| compound | space group | system | functional | result |
|---|---|---|---|---|
| NpSe₃ | P2₁/m | isolated sheet, 1-layer | rVV10+SOC | density of states within about 0.2 eV of the Fermi level 0.697 states/eV per atom; largest spin moment on one atom 2.979 μB; largest orbital moment on one atom, in size 2.862 μB |
| Mg₂YIn₃ (100) | Cmmm | 4.5 Å thick | r2SCAN | surface energy 0.84 J/m2 |
| MnAsSe₄ | - | neutral vacancy on the manganese sublattice in a sheet, relative to the pure elements, supercell of 36 atoms | r2SCAN | defect formation energy 4.87 eV |
| ZrTi₂VSi₈ | Amm2 | neutral vacancy on the silicon sublattice (next to 4 Si, 2 Ti and 2 V), relative to the pure elements, supercell of 36 atoms | PET-OMAD-S (machine-learned potential) | defect formation energy 1.29 eV |
| PtPd₆Au | P4/mmm | neutral vacancy on the palladium sublattice (next to 2 Au, 8 Pd and 2 Pt), supercell of 32 atoms | mBEEF | density of states within about 0.4 eV of the Fermi level 1.448 states/eV per atom |
| MnGaIn | Amm2 | - | AM05 | net moment 0.54 μB/atom |
| SrPd₆Si₄ | P-6m2 | palladium-site platinum (12-fold site), 1 out of 18 | PET-OMat-S (machine-learned potential) | substitution energy -0.21 eV |
| ordered InAs₀.₅Sb₀.₅ (110) | Pmc2₁ | 15.4 Å thick | PET-OMAD-S+D3(BJ) (machine-learned potential) | surface energy 0.63 J/m2 |